## a-InGaZnO (In:Ga:Zn = 5:1:3), Zn atom (with a share of the trapped electrons; neighbours O at 1.98, 2.06, 2.09 and 2.22 Å; nearest metal In at 2.55 Å; 2.3 Å from the defect) at an O vacancy holding one H (charge -1; as H on metal; the missing O was bonded to 2 In, 1 Ga and 1 Zn; nearest metals Ga at 2.0 Å, In at 2.2 Å, In at 2.2 Å, Zn at 2.3 Å and In at 3.4 Å)
HSE06 ΔSCF on r2SCAN geometries results
remark: not checked against measurements; a learned potential made the glass; it may ionize in a larger cell; metals trap two of the electrons, and in HSE06 such forms are almost never as stable as charge +1; without the cell's charged background, about 0.2 eV higher per unit of positive charge
ΔBE(Zn 2p) relative to the Zn mean in the defect-free film: -0.47 eV

## single water molecule incorporated molecularly or as two hydroxyl groups in amorphous indium gallium zinc oxide (In:Ga:Zn = 4:1:1), at a site beside a void where it rests at charge 0 as two hydroxyls, with O bonded to In at 2.29 Å, In at 2.30 Å, In at 2.36 Å, and O bonded to In at 2.16 Å, In at 2.26 Å, In at 2.29 Å
DD-PBE0 results
remark: a learned potential made the glass; not checked against measurements, and a related check on crystals missed; one site in one model; includes a lasting rearrangement of the glass
reaction energy for dissociation of the molecule into two hydroxyls: -0.66 eV